First-principles data

* Ga2AlB2As5 (Cm), (010) surface, 5.6 Å film: HSE06 calculated band gap 0.8 eV